Computed values

compound; space group; experiment; theory; result
monoclinic Rb2Mg3F8; C2/m; -; r2SCAN shifted to the HSE06 gap; "optical absorption edge at 1 μm⁻¹ (direct transitions only) 8.58 eV; theoretical absorption edge offset above Eg 0.24 eV; optical absorption edge at 10 μm⁻¹ (direct transitions only) 9.55 eV; direct absorption coefficient at 589 nm 0.00 per μm; limiting efficiency of a 0.5-micrometre-thick solar cell based on the direct absorption spectrum 0.0 %"
rhombohedral KCd2AtO6; R3; -; DFT-r2SCAN; "nearest-neighbour At–O distance 2.00 Å; nearest-neighbour Cd–O distance 2.20 Å; nearest-neighbour K–O distance 2.53 Å"
triclinic ZnInSn; P-1; -; DFT-r2SCAN; theoretical energy gap 0.00 eV
tetragonal VFe5; P4/mmm; -; r2SCAN with spin–orbit coupling; "μ_orb of V (spins ∥ c) -0.024 μ_B; orbital magnetic moment of vanadium with spins along the a axis -0.026 μ_B"
orthorhombic Mg2Pd8Sb; Immm; -; DFT-r2SCAN; "unscreened intraband plasma energy 4.40 eV; minimum principal-axis bare plasma energy ħω_p,min 4.03 eV; Q_LSP (−ε′/ε″) at 633 nm 0.47; solar energy absorption of an opaque layer 36 %; visible light transmittance of a 10 nm film 29 %; hyperbolic bandwidth 0.00 eV"
hexagonal Hf4C2AsP; P-6m2; -; DFT-r2SCAN; density of states at the Fermi energy including spin-orbit interaction 0.42 per eV per atom
Sc6SiBi2; P-62m; -; DFT-r2SCAN; K 72.4 GPa
monoclinic K2NaNpBr6; P21/c; -; r2SCAN+U; magnetic moment 0.40 μB per atom
orthorhombic ZnTe5; Cmmm; -; r2SCAN+rVV10; "absorption cross section per unit volume of a small sphere in water from 400 to 700 nm 19 μm²/μm³; absorption cross section per unit volume of a small sphere in water from 700 to 1350 nm 2.2 μm²/μm³"
rhombohedral AuSn2; R-3m; -; DFT-r2SCAN; "Au 5d electron count per atom (filled states) 9.6; barycentre of the filled part of the Au 5d band referenced to the Fermi energy -5.28 eV; Sn 5s electron count per atom (filled states) 1.7; barycentre of the filled part of the Sn 5s band referenced to the Fermi energy -6.96 eV; Sn 5p electron count per atom (filled states) 2.5; barycentre of the filled part of the Sn 5p band referenced to the Fermi energy -3.54 eV"
Sr2Au4Ga3Sb; P-4m2; -; DFT-r2SCAN; "reflectance at 450 nm 54 %; reflectance at 550 nm 62 %; reflectance at 633 nm 63 %; reflectance at 650 nm 63 %"
trigonal Rb2NaRhH6; P-3m1; -; DFT-r2SCAN; "abs(CQ) for H 0.067 MHz; highest pure quadrupole resonance frequency of hydrogen 0.053 MHz"
orthorhombic MgMoO4; Cmcm; -; DFT-r2SCAN; me* 6.30 m_e
orthorhombic RbScF4; Cmcm; -; DFT-r2SCAN; formation enthalpy -3.88 eV atom⁻¹
tetragonal In2AsSe; P4/mmm; -; DFT-r2SCAN; V/N 23.7 Å^3/atom
scheelite-type CaCrO4; -; CaCrO4 (I41/amd): bulk modulus = 103.7 GPa; DFT-r2SCAN; compression modulus 88 GPa
ScGa3; R-3m; -; DFT-r2SCAN; "interband ε2 at 0.5 eV 80; interband ε2 at 0.75 eV 77; interband ε2 at 1 eV 64; interband ε2 at 1.25 eV 51; interband ε2 at 1.5 eV 40; interband ε2 at 2 eV 39"
cubic Sc6Co16Si7; Fm-3m; -; DFT-r2SCAN; "Sc 3d electron count per atom (filled states) 1.9; barycentre of the filled part of the Sc 3d band referenced to the Fermi energy -2.01 eV; Co 3d electron count per atom (filled states) 7.9; barycentre of the filled part of the Co 3d band referenced to the Fermi energy -1.96 eV; Si 3p electron count per atom (filled states) 3.2; barycentre of the filled part of the Si 3p band referenced to the Fermi energy -4.04 eV"
tetragonal La2AgGa7; P-4m2; -; DFT-r2SCAN; "Ga 4s electron count per atom (filled states) 1.0; barycentre of the filled part of the Ga 4s band referenced to the Fermi energy -7.10 eV; Ga 4p electron count per atom (filled states) 2.1; barycentre of the filled part of the Ga 4p band referenced to the Fermi energy -3.67 eV"
monoclinic LiSrGdSe3; C2/m; -; r2SCAN+rVV10; "average Bader charge of Li 0.90 e; average Bader charge of Sr 1.52 e; average Bader charge of Gd 1.85 e; average Bader charge of Se -1.42 e"
rhombohedral K2Ca(CO3)2; R-3m; -; DFT-r2SCAN; "asymmetry parameter η of the C EFG tensor 0.00; principal EFG component Vzz at the O site 12.3 ×10²¹ V/m²; asymmetry parameter η of the O EFG tensor 0.99; abs(CQ) for O 7.60 MHz; highest pure quadrupole resonance frequency of oxygen 2.01 MHz"
hexagonal BaAg4Al; P-6m2; -; DFT-r2SCAN; "reflectance at 450 nm 43 %; reflectance at 550 nm 74 %; reflectance at 633 nm 77 %; reflectance at 650 nm 78 %"
orthorhombic BaHg6; Pnma; -; DFT-r2SCAN; "Ba 5p electron count per atom (filled states) 6.0; barycentre of the filled part of the Ba 5p band referenced to the Fermi energy -14.48 eV; Hg 5d electron count per atom (filled states) 10; barycentre of the filled part of the Hg 5d band referenced to the Fermi energy -7.46 eV"
monoclinic NaTaSiO5; C2/c; -; DFT-r2SCAN; cohesive energy with SOC 6.39 eV atom⁻¹